We ran transition-state theory on HSE06-D3(BJ)//r2SCAN+rVV10 on the reaction Hf(NO3)4 → Hf(NO3)3* + NO3* at a full inhibitor layer of aniline (bound by aniline + OH* → C6H6N* + H2O; 4.2 per nm²) on amorphous HfO2 with 6.7 OH per nm² (1.19 nm² cell, gas at 10 Pa) (remark: not checked against measurements; a higher saddle may lie on the way; from a constrained structure, not a true saddle; one patch of a glass that a learned potential made; other bonds change too; the product can fall back, so it assumes a further step that takes 1 s; with estimated vibrations) and found that its log10 of the net rate per site in s⁻¹, ignoring competing reactions (150 °C) is -37.3, its log10 of the net rate per site in s⁻¹, ignoring competing reactions (250 °C) is -33.3 and its log10 of the net rate per site in s⁻¹, ignoring competing reactions (350 °C) is -30.5.
We ran transition-state theory on r2SCAN+rVV10 on the reaction O-[C3H9Si]* + Ni(dmap)2 → O-Ni(dmap)* + [C3H9Si]dmap (Ni(dmap)2 = bis(1-dimethylamino-2-propoxo)nickel) at a full inhibitor layer of (dimethylamino)trimethylsilane (bound by SiMe3(NMe2) + H* → SiC3H9* + C2H7N; 2.8 per nm²), less one molecule per cell, on a-SiO<sub>2</sub> (4.1 OH/nm²) (1.45 nm² cell, gas at 10 Pa) (remark: not checked against measurements; one patch of a glass that a learned potential made; the slab has a lower form; with estimated vibrations) and found that its log10 of the prefactor of the reaction from the adsorbed state in s⁻¹ (250 °C) is 9.8 and its log10 of the rate constant of the reaction from the adsorbed state in s⁻¹ (250 °C) is -16.9.
We ran transition-state theory on rev-vdW-DF2//r2SCAN+rVV10 on the reaction [C4H9S]* + InMe3 → Me* + [C4H9S]InMe2 (InMe3 = trimethylindium) at a full inhibitor layer of butanethiol (bound by BuSH → C4H9S* + ½ H2; 5.6 per nm²), less one molecule per cell, on clean TiN(100) surface (1.78 nm² cell, gas at 10 Pa) (remark: not checked against measurements; from a constrained structure, not a true saddle; the products lie above the transition state; the reference layer relaxed to a lower form; the top may be a constrained point on the way into the layer; with estimated vibrations) and found that its log10 of the reaction probability per collision (250 °C) is -10.1.
When the reaction [C4H9S]* + SiH2(NEt2)2 → NEt2* + [C4H9S]SiH2(NEt2) (SiH2(NEt2)2 = bis(diethylamino)silane) at a full inhibitor layer of butanethiol (bound by BuSH → C4H9S* + ½ H2; 5.7 per nm²), less one molecule per cell, on bare Ru(0001) (1.57 nm² cell, gas at 10 Pa) is calculated with transition-state theory on rev-vdW-DF2//r2SCAN+rVV10 (remark: not checked against measurements; from a constrained structure, not a true saddle; the final products' energy is unknown; with estimated vibrations), the log10 of the net rate per site in s⁻¹, ignoring competing reactions (150 °C) is -39.1, the log10 of the net rate per site in s⁻¹, ignoring competing reactions (250 °C) is -32.3 and the log10 of the net rate per site in s⁻¹, ignoring competing reactions (350 °C) is -27.7.